Calculated properties

crystal	symmetry	system	theory	remark	quadrupole coupling eQVzz/h of ²⁷Al [MHz]	net spin on the atom (in its Voronoi cell) [electrons]
aluminium nitride (AlN)	-	Ge–Zn complex (GeAl–ZnAl), charge -1, spin 1/2, about C1 symmetry, nucleus: Al with 4 N at 1.89 to 1.90 Å, 5.22 Å from the atom with the most spin	PBEsol on HSE06 geometries	this charge is never the stable one	1.87	0.004
α-Al2O3	R-3c	Ga on Al's site next to Y on Al's site, charge +1, spin 1/2, about C1 symmetry, nucleus: Al with 6 O at 1.84 to 1.98 Å, 1.87 Å from the atom with the most spin	DD-PBE0 on HSE06 geometries	-	-2.28	-0.008